Q: What does LC-ωPBE give for a near-interface Si dangling bond backed by three C, SiO2 on the polar faces of 4H-SiC, model 3 (0.6 Å into the 4H-SiC from interface 1, the Si face, (0001), of 4H-SiC against SiO2, total charge 0, reaction: Si• + HF → Si-F + H) (remark: one path at one site in one model; the released atom ends up bonded, not free; not checked against measurements)?
A: The energy of the initial state relative to the neutral dangling bond alone and HF in the gas is -0.09 eV, the energy of the transition state relative to the neutral dangling bond alone and HF in the gas is 1.04 eV and the energy of the final state relative to the neutral dangling bond alone and HF in the gas is -3.04 eV.